Lu4S5O [Cm, No. 8] / GGA-PBE / E_form: -2.17 eV per atom
NaZnAs [P4/nmm, No. 129], under biaxial strain of +0.75% in the (001) plane / LDA / strain-induced change in total energy: 0.816 meV atom⁻¹ / mean in-plane stress σ_∥ (positive = tensile): 0.875 GPa